First-principles data

## zincblende aluminum arsenide, Ru_Al center, defects of charge +1 at 1 × 10²⁰ cm⁻³, no scattering by free electrons or holes
PBEsol (partly with r2SCAN force constants) + T-matrix and Boltzmann transport results
remark: the same calculation in r2SCAN missed its lab check on dopants that give free carriers; the defect's scattering is probably a little low
κL (300 K, boundary MFP 20 nm): 6.48 W/m-K
κL (300 K, boundary MFP 100 nm): 13.5 W/m-K
κL (300 K, boundary MFP 1000 nm): 24.8 W/m-K

## Ge(100)-2×1 saturated with one OH and one H per dimer (OH groups aligned on one side of the row), band of the Ge-O stretch of OH bonded to Ge and Hf (one mode per cell) at the reacting site after the step O-H* + HfCl4 → O-HfCl3* + HCl, cell covering 1.3 square nanometres
r2SCAN+rVV10 results
remark: the product may have lower forms
harmonic frequency: 503 cm-1
ν̃_harm with H replaced by ²H: 500 cm-1

## H-covered Si(001)-2×1, strained by +1.5% in its plane, reaction PH3(g) + H* → PH2* + H2(g) (exchange with a surface group; the two bonds swap partners) at a surface Si atom, 2.44 nm² cell
rev-vdW-DF2//r2SCAN+rVV10 results
remark: not checked against measurements
transition-state energy relative to the adsorbed state: 2.06 eV
ΔE‡ measured from the infinitely separated reactants: 1.83 eV
ΔE‡_rev (adsorbed products): 2.18 eV
maximum uphill energy along the full pathway through desorption, from any state to any later one: 2.06 eV

## bare (100) face of TiN, reaction [C4H3S]* + MoO2Cl2 → Cl* + [C4H3S]MoO2Cl* at a full inhibitor layer of thiophene (bound by thiophene → C4H3S* + ½ H2; 3.9 per nm²), cell footprint 1.78 nm²
rev-vdW-DF2//r2SCAN+rVV10 results
remark: not checked against measurements; its electronic state is in doubt; other bonds change too
reaction energy before product desorption, relative to the separated reactants: -1.82 eV

## 4H-silicon carbide (P6_3mc), Ca_Si center, at a cubic (k) Si lattice site, total spin moment 1 μB in the +1 charge state and 2 μB in the 0 charge state
HISS results
remark: the spin is unsure; may be a broken-symmetry spin state; such values missed their lab check
lattice relaxation energy in charge state +1, starting from the relaxed structure of charge state 0: 0.50 eV
Huang–Rhys factor S for relaxation in charge state +1 from the geometry of charge state 0: 9.0
effective mode energy in charge state +1, one-dimensional +1/0 configuration coordinate: 50 meV
lattice relaxation energy in charge state 0, starting from the relaxed structure of charge state +1: 0.47 eV
Huang–Rhys factor S for relaxation in charge state 0 from the geometry of charge state +1: 8.3
effective mode energy in charge state 0, one-dimensional +1/0 configuration coordinate: 50 meV

## outdiffusion of hydrogen at the Al3Ta(110) surface with Al termination, 1.4 × 10¹⁴ H atoms/cm², migration from the most favorable site 2.15–4.3 Å deep to the most favorable one no deeper than 2.15 Å
BEEF-vdW on rescaled rev-vdW-DF2 geometries results
remark: not checked against measurements
effective barrier for the overall process, ZPE not included: 0.34 eV

## the gas-phase reaction GaH2(hmds) → GaH + SiMe3(NHSiMe3), hmds: bis(trimethylsilyl)amido
r2SCAN-D4//PBE0-D3(BJ) results
remark: not checked against measurements
enthalpy of activation at 298 K (one step): 219.2 kJ/mol

## InGaZnO4 (P2/m), N on O's site next to W on In's site, Ga and Zn ordered in rows, charge +2, on the In site with 6 O at 2.17 to 2.23 Å and the O site with 1 Ga at 1.94 Å and 3 In at 2.21 to 2.23 Å, atom: O with 1 W at 1.96 Å, 1 Zn at 2.09 Å and 2 In at 2.27 to 2.31 Å, 2.0 Å from the defect
HSE06 ΔSCF on r2SCAN geometries results
remark: such values missed their lab check
O 1s binding energy shift with respect to the corresponding site in the pristine bulk: 1.27 eV
ΔEB(O 1s) relative to the perfect-crystal O site average: 1.03 eV

## dimerized Si0.5Ge0.5(100) with OH at the Si end and H at the Ge end of each dimer, on alternating sides of the row, etch step (*Ge)(*GeH)(*Si)Si(OH) + H2O(g) + H2O(g) → (*GeH)(*Si)Si(OH)2 + *GeH + H2O(g) (H2O breaking the Si-Ge back bond, with a second H2O as the proton's relay), 1.22 nm² surface cell, reaction at Si breaking its 2.39 Å bond, initial-state bond distances 1.66 Å (O), 2.36 Å (Si), 2.39 Å (Ge) and 2.47 Å (Ge)
r2SCAN+rVV10 results
remark: this method missed its lab check on barriers; a higher saddle may lie on the way; a lower path may exist; one random arrangement of the alloy
intrinsic activation barrier (referenced to the adsorbed reactants): 1.69 eV
transition-state energy minus the sum of the isolated reactant energies: 0.33 eV
ΔE‡_rev (adsorbed products → TS): 1.37 eV

## amorphous InZnO_x (In/Zn = 1/2), Zn atom (bonded to 4 O; 3.92 Å from the defect) at interstitial H (charge -1; as H on metal; nearest metals Zn at 1.6 Å, Zn at 1.8 Å, Zn at 2.3 Å, Zn at 3.1 Å and In at 3.3 Å)
r²SCAN results
remark: not checked against measurements; a learned potential made the glass; usually not the lowest form at this charge; includes a lasting rearrangement of the glass; without the cell's charged background, about 0.2 eV higher per unit of positive charge; with the core hole its sign may differ
Zn 1s binding energy shift in the initial-state approximation, relative to the Zn mean in the pristine film: -0.14 eV
ΔEB(Zn 1s, initial state) with respect to the same site in the defect-free cell: -0.09 eV

## neutral Na atom interacting with a neutral Tc atom in vacuum, lowest state found, E(AB) − E(A) − E(B)
scalar-relativistic LDA results
remark: not checked against measurements
interaction energy at a separation of 1.1 Å: 52.56 eV
interaction energy at a separation of 1.2 Å: 34.50 eV
interaction energy at a separation of 1.3 Å: 22.47 eV
interaction energy at a separation of 1.4 Å: 14.29 eV
interaction energy at a separation of 1.5 Å: 9.185 eV
interaction energy at a separation of 1.6 Å: 6.027 eV

## In-Ga-Zn oxide (amorphous, 3:1:2 metal atomic ratio), H atom (neighbours Zn at 1.66 Å (which has 4 O), In at 1.98 Å (4 O); nearest O at 2.50 and 2.61 Å) at interstitial H (charge -1; as H on metal; nearest metals Zn at 1.7 Å, In at 2.0 Å, Ga at 2.9 Å, Zn at 2.9 Å and Zn at 3.2 Å)
LAK on r2SCAN geometries results
remark: such values missed their lab check, which had only other elements; a learned potential made the glass; usually not the lowest form at this charge
nuclear quadrupole coupling constant C_Q of ²H: 0.044 MHz
electric-field-gradient (EFG) asymmetry η: 0.78

## interstitial C at the metastable form of the coincidence interface of IrAl(110) with O-terminated α-quartz SiO2(0001), interfacial solute density of one atom per 1.27 nm², 10:6 surface cells in coincidence at 0°, SiO2 side strained by 1.4% and -0.6%
r²SCAN results
remark: this method missed its lab check; an idealized interface, with no sites tried inside the SiO2; the partner has distorted; the clean interface may be only metastable; the host has moments that may be an artifact; the conductor would break within itself first; the fracture surfaces are metastable; the bare oxygen-rich face may have a lower form
Rice-Wang change in work of separation per solute atom, solute on the IrAl fracture surface (negative if embrittling): 0.05 eV
shift in the work of separation per unit interface area due to segregation, for cleavage leaving the solute on IrAl: 0.01 J m⁻²

## amorphous Si3N4 with 4.3 NH2 and 4.3 NH per nm², HfI4 adsorbed, 1.16 nm² cell, gas at 10 Pa
transition-state theory on ωB97M-V//r2SCAN+rVV10 results
remark: not checked against measurements; includes a surface proton's move; one patch of a glass that a learned potential made; the slab has a lower form
log10 θeq of the intact molecule at 250 °C, neglecting reactions: 0.0

## α-cristobalite SiO2(101) with 4.9 single silanols per nm², reaction O-Hf(NEtMe)3* + glycol → O-Hf(NEtMe)2(OCH2CH2OH)* + HNEtMe (co-reactant's ligand exchange; following O-H* + Hf(NEtMe)4 → O-Hf(NEtMe)3* + HNEtMe; the grafted Hf is bonded to one O and one OH of the surface), 1.63 nm² cell
rev-vdW-DF2//r2SCAN+rVV10 results
remark: not checked against measurements
binding energy before reaction (negative if bound): -0.95 eV
energy change on going from the separated reactants to the separated products: -0.91 eV
E(separated products, best site found) − E(separated reactants): -1.31 eV
pre-desorption reaction energy, from separated reactants to adsorbed products: -1.81 eV
E_des (product): 0.91 eV

## the first transition state in the aqueous cleavage of the Ga-P bond of Ga(OH)2(H2O)-PH2 (a cluster model of GaP) by water, 6 further explicit waters, in pure water, hydrolysis; at this point: 2 H transfers
B3LYP-D4/C-PCM results
Ga-P bond distance (bond to the leaving group): 2.374 Å
imaginary frequency magnitude: 1116 cm-1

## otherwise clean GaN(10-10), with one Al atom in the nearest like top site that isn't bonded to the site, reaction H* + H* → H2(g) (recombinative desorption) at two bonded surface atoms (Ga-H and N-H), cell cross-section 1.32 nm² parallel to the surface
r2SCAN+rVV10 results
Bader charge on the reacting Ga atom in the transition state: 1.64 e
Bader charge on the reacting N atom in the transition state: -1.60 e

## germanium-doped ZrO2 in the polar Pca2_1 phase, Ge on 9.38% of cation sites, zero stress, single Zr29Ge3O64 SQS cell, homogeneous polarization switching with polar and spacer layers interchanged
r2SCAN+rVV10 results
remark: the polar phase is strongly distorted
mean distance moved by the anions relative to the cations: 0.393 Å
mean effective charge of an anion over its switching displacement: -1.95 e

## GB diffusion of In in the Σ5 (310)[001] symmetric tilt GB of fcc Cu
RPBE results
remark: the same calculation in r2SCAN missed its lab check
diffusion activation energy along [001], including any defect formation: 1.37 eV
diffusion activation energy along [1-30], including any defect formation: 1.46 eV
minimum activation energy over directions, referenced to bulk diffusion: -0.10 eV
lowest grain-boundary diffusion activation energy relative to bulk, including the segregation energy: -0.98 eV

## an isolated pair of neutral Si and Fe atoms, lowest electronic state found, relative to the separate atoms
scalar-relativistic MP2 results
remark: not checked against measurements
interaction energy at a separation of 0.2 Å: 7000.1 eV
interaction energy at a separation of 0.25 Å: 4478.0 eV
interaction energy at a separation of 0.3 Å: 2935.5 eV
interaction energy at a separation of 0.35 Å: 1980.1 eV
interaction energy at a separation of 0.4 Å: 1384.2 eV
interaction energy at a separation of 0.45 Å: 997.7 eV

## the reaction AlH3(N(CH3)3)* → AlH3* + N(CH3)3* on Al/Ni-terminated NiAl(110) precovered with 8.5 CO per nm², 0.94 nm² cell
optB88-vdW//rev-vdW-DF2 results
remark: the same calculation in rev-vdW-DF2 missed its lab check on clean surfaces' barriers; only an estimate, as no saddle converged; the clean surface's value is doubtful
transition-state energy relative to that on the clean surface, both referenced to the gas phase: 1.40 eV

## amorphous InGaO_x (In/Ga = 3/1), Ga atom (neighbours O at 1.83, 1.87, 1.89, 1.89 and 2.21 Å; nearest metal In at 2.82 Å), sample 4, generated by quenching, no defect introduced
HSE06 ΔSCF on r2SCAN geometries results
remark: not checked against measurements; a learned potential made the glass
Ga 2p core-level binding energy shift relative to the Ga average in the defect-free film: 0.04 eV

## amorphous InGaO_x (In/Ga = 1/5), O atom (bonded to 1 In and 2 Ga; to 1 In and 3 Ga without the defect; 2.72 Å from the defect) at an O vacancy (charge +2; the missing O was bonded to 2 In and 2 Ga; nearest metals Ga at 2.0 Å, In at 2.4 Å, In at 3.0 Å, Ga at 3.1 Å and In at 3.3 Å)
HSE06 on r2SCAN geometries results
remark: such values missed their lab check; a learned potential made the glass; includes a lasting rearrangement of the glass
electric quadrupole coupling constant C_Q of the O-17 nucleus: -4.61 MHz

## Al(C2H5)I2(a) → AlI2(a) + C2H5(a) at the Al-terminated Al3Ti(110) surface
optB88-vdW//rev-vdW-DF2 results
remark: this method puts whole depositions too far uphill
energy of reaction with all species adsorbed separately: 0.21 eV

## organosilicate glass (SiCOH) with one methyl group to three Si (modelled as Si30C10O55H30), one NH3 molecule, at one cell's lowest site, centred 2.68 Å from the nearest atom of the undisturbed glass, closest contact H to H 2.51 Å, at rest
r2SCAN+rVV10 results
remark: the glass is a bond-switching model
total Bader charge of the molecule: 0.02 e
internuclear distance of the longest bond in the molecule: 1.021 Å
max. atomic displ. (host atoms): 0.24 Å
glass strain energy: 0.02 eV

## SiHCl3(ads) → SiHCl2(ads) + Cl(ads) on Si-terminated NiSi2(111)
optB88-vdW//rev-vdW-DF2 results
remark: the same calculation in rev-vdW-DF2 missed its lab check
barrier height from the adsorbed reactant to the transition state: 0.49 eV
transition-state energy referenced to the vapor-phase reactant: -0.01 eV

## Li13Sn5 (P-3m1), r2SCAN-relaxed structure
PBEsol + Boltzmann transport with a constant mean free path results
remark: the same calculation in r2SCAN missed its lab check; so anisotropic that a polycrystal's value can lie far from the mean
weak-field ordinary Hall coefficient at 295 K with the magnetic field along the a axis: 4.82 ×10⁻¹⁰ m³/C
low-field ordinary Hall coefficient RH at 295 K for B ∥ c: 2.52 ×10⁻¹⁰ m³/C
orientation-averaged normal Hall coefficient at 295 K (low field, negative for n-type conduction): 4.05 ×10⁻¹⁰ m³/C

## rutile germania (P4_2/mnm), (As_Ge–F_O) defect complex, charge 0, atom: As with 5 O at 1.85 to 2.12 Å and 1 F at 2.31 Å, part of the defect
r²SCAN results
ground-state partial charge on arsenic from Bader analysis: 1.92 e

## gas-phase EI fragmentation pathway MoHCl4 + e⁻ → MoHCl3 + Cl⁺ + 2e⁻
PBE0-D3(BJ)//ωB97X-D3(BJ) results
remark: not checked against measurements
thermodynamic threshold energy at 0 K: 15.31 eV

## gas-phase reaction cyclo[C(CH3)(SiH3)CHCHCHCH] → cyclo[CH(CH3)CHCHCHCH] + SiH2
optB88-vdW//ωB97M-V results
remark: the same calculation in ωB97M-V missed its lab check on main-group barriers
activation enthalpy at 298 K (one step): 244.1 kJ/mol

## fluorinated bixbyite Y2O3(111), F areal density 3.1 × 10¹⁴ cm⁻², reaction Y* + 3 F* + Hacac(g) → Y vacancy + YF2(acac)(g) + HF(g) at a top Y atom (originally bonded to 3 O and 3 F), simulation cell with a 1.94 nm² cross-section parallel to the surface
rev-vdW-DF2//r2SCAN+rVV10 results
remark: r2SCAN+rVV10 missed its lab check on which materials etch
overall reaction energy, normalised to the number of atoms removed: 7.12 eV

## Pca2_1 Hf0.5Zr0.5O2(111) ferroelectric capacitor with Ir(111) electrodes under short-circuit boundary conditions, 8-cation-layer film, cation-ordered, fcc Ir electrodes strained to the film's lattice, monodomain, sharp interfaces, polarization referenced to the cubic fluorite phase
RPBE on r2SCAN+rVV10 geometries results
remark: the same calculation in r2SCAN+rVV10 missed its lab check; includes any change in the interface's bonding
ΔΦB for electrons (P away from electrode − P toward electrode): -0.13 eV